[r2SCAN] CuCo4FeSe8 (space group #216): K/G = 2.06, longitudinal sound velocity = 4.90 km/s, shear-wave speed cs = 2.66 km/s, mean sound velocity vm = 2.96 km/s, θ_Debye = 337 K, minimum phonon thermal conductivity = 0.83 W/mK
[r2SCAN] Fe2NiAuN (space group #123): average Fe Bader charge = 0.93 e, average Ni Bader charge = 0.43 e, average Au Bader charge = -0.87 e, average N Bader charge = -1.43 e
[r²SCAN+rVV10] ordered Cs2AgSb0.5P0.5 (space group #38): Sb 5p PDOS per atom integrated over occupied states = 4.6, barycentre of the filled part of the Sb 5p band referenced to the valence band edge Ev = -1.01 eV, P 3p PDOS per atom integrated over occupied states = 4.6, barycentre of the filled part of the P 3p band referenced to the valence band edge Ev = -1.09 eV
[r²SCAN+rVV10] YAuGeTe3 (space group Cmcm): plasma energy = 1.35 eV, rms Fermi velocity ⟨v_F²⟩^(1/2) = 4.06 ×10⁵ m/s, figure of merit ρ0λ = 114 ×10⁻¹⁶ Ω m², ωp,min = 1.12 eV, ωp,max = 1.61 eV, resistivity × MFP along the best axis = 72.7 ×10⁻¹⁶ Ω m²
[r2SCAN] La2Au3Ga6 (space group P-62m): worst-axis ρ0λ = 33.0 ×10⁻¹⁶ Ω m²
[r2SCAN] Y2AgZn3 (space group #69): real part of the relative permittivity at 633 nm = -9.4, Im(ε) at 633 nm = 10
[r2SCAN] CaPtAl5 (space group P4/mmm): worst-axis ρ0λ = 27.7 ×10⁻¹⁶ Ω m²
[r2SCAN] CrPSe (space group #198): Bader volume averaged over Cr sites = 10.9 Å3, Bader volume averaged over P sites = 20.1 Å3, Bader volume averaged over Se sites = 22.6 Å3
[r²SCAN+U] SrWF5 (space group #15): magnitude of the spin contribution to the tungsten magnetic moment in the presence of SOC = 1.44 μ_B
[r2SCAN] LaCoGe (space group P4/nmm): Co quadrupolar coupling constant CQ (absolute value) = 24.9 MHz, highest ν_NQR(Co) = 5.17 MHz, EFG tensor eigenvalue Vzz for Ge = 1.23 ×10²¹ V/m², EFG asymmetry parameter η at the Ge site = 0.73, Ge quadrupolar coupling constant CQ (absolute value) = 5.82 MHz, highest ν_NQR(Ge) = 0.927 MHz
[r2SCAN] V7Al45 (space group #12): V 3d PDOS per atom integrated over occupied states = 4.3, occupied V 3d band center relative to the Fermi level = -1.67 eV, Al 3p PDOS per atom integrated over occupied states = 2.1, occupied Al 3p band center relative to the Fermi level = -4.07 eV
[r2SCAN] Y2GeNbN5 (space group #36): average Y Bader charge = 2.04 e, average Ge Bader charge = 2.02 e, average Nb Bader charge = 2.40 e, average N Bader charge = -1.70 e
[r2SCAN] Bi2O2S (space group P-3m1): basal-plane hole effective mass = 0.92 m_e, mh* along c = 1.7 m_e
[r2SCAN] chalcopyrite copper aluminium disulphide (space group #122): effective mass of electrons in the (001) plane = 0.34 m_e, electron effective mass along the c axis = 0.61 m_e; vs measured: electron mass = 0.12 m_e (single crystal, exciton reflectivity analysis)
[r²SCAN+rVV10] MgBr2·6H2O (space group C2/m): effective mass of electrons = 0.42 m_e
[r2SCAN] TiV2Pt (space group Ama2): magnetic moment per atom = 0.00 Bohr magnetons per atom